Simulation summary

We ran DFT-PBEsol on CdAlSbTe (#160) and found that its min. optical phonon freq. at Γ (imag. as negative) is 36.35 cm-1.